| compound | symmetry | method | result |
|---|---|---|---|
| tetragonal MgIrIn | No. 131 | r²SCAN | average Mg Bader charge 1.57 e; average Ir Bader charge -1.87 e; average In Bader charge 0.30 e |
| Hf2CoB2 | Cmmm | r²SCAN | average Hf Bader charge 1.61 e; average Co Bader charge -0.92 e; average B Bader charge -1.15 e |
| TiPdIn2 | P4/mmm | r²SCAN | average Ti Bader charge 0.87 e; average Pd Bader charge -0.63 e; average In Bader charge -0.12 e |
| orthorhombic BaLa₄Cr₄TiO₁₅ | No. 65 | r2SCAN+U | average Ba Bader charge 1.56 e; average La Bader charge 2.16 e; average Cr Bader charge 1.87 e; average Ti Bader charge 2.35 e; average O Bader charge -1.34 e |